Calculated properties

CoPd2Pt9 (space group P4/mmm) by r²SCAN => mean Bader effective charge Q_B of Co 0.80 e, mean Bader effective charge Q_B of Pd 0.18 e, mean Bader effective charge Q_B of Pt -0.13 e
Hf6AuSb2 (space group P-62m), 197Au Mössbauer spectrum by r²SCAN => ΔE_Q(Au) 0.60 mm/s, EFG V_zz (Au) 5.67 ×10²¹ V/m², EFG asymmetry parameter η at the Au site 0.00
orthorhombic dicobalt nitride (space group Pbcn) by r2SCAN+SOC => magneto-crystalline anisotropy energy density K_MCA 0.54 MJ/m³, magnetocrystalline energy 0.046 meV per magnetic atom
hexagonal Al3BC (space group P63/mmc) by r2SCAN+SOC (remark: The undoped crystal's own electrons and holes change the coefficient by 10 μV/K or more up to 10¹⁸ per cm³ at 600 K and up to 10¹⁹ at 900 K, and the second set's often at heavier doping and lower temperature too. Those values hang on the gap, and on giving electrons and holes the same relaxation time. r2SCAN usually makes a gap too narrow. HSE06 gives these bands a gap of 0.99 eV) => relaxation-time-normalized electrical conductivity of the undoped crystal parallel to the a axis at 300 K 6e-06 ×10¹⁸ per Ω m s, undoped electrical conductivity over relaxation time along the c axis at 300 K 2.1e-06 ×10¹⁸ per Ω m s
TaSe4Cl6 (space group P-1) by HSE06 => computed band gap with SOC 1.09 eV
barytocalcite Ba0.5Ca0.5CO3, La incorporated on the Ba sublattice by r2SCAN with HSE06 band edges => (2-/3-) triple acceptor level below the conduction band 0.33 eV
monoclinic Cu2AuAl2 (space group C2/m) by r²SCAN => Au quadrupolar coupling constant C_Q (absolute value) 163 MHz, highest nuclear quadrupole resonance frequency of gold 90.3 MHz
monoclinic AgCdInS3 (space group Cm) by GW (G0W0 from r2SCAN) => computed smallest valence-to-conduction band separation at the same k-point 1.50 eV, computed band gap with SOC 1.49 eV, computed minimum vertical band gap in the presence of SOC 1.49 eV
monoclinic ordered AgTe0.5S1.5 (space group Cc) by r²SCAN => single-axis rms displacement u_rms (Ag, 0 K) 0.058 Å, single-axis rms displacement u_rms (Te, 0 K) 0.042 Å, single-axis rms displacement u_rms (S, 0 K) 0.058 Å
Sm3BiO3 (space group C2/m) by r²SCAN => formation energy relative to the convex hull 18 meV/atom, formation energy per atom including spin-orbit coupling -2.961 eV/atom
monoclinic Ni8Zn2In (space group C2/m) by r2SCAN+SOC => magneto-crystalline anisotropy energy density K_MCA 0.032 MJ/m³, magnetocrystalline energy 0.0032 meV per magnetic atom
Fe3PdAl4 (space group P2/m) by r2SCAN+SOC => magneto-crystalline anisotropy energy density K_MCA 0.073 MJ/m³, magnetocrystalline energy 0.016 meV per magnetic atom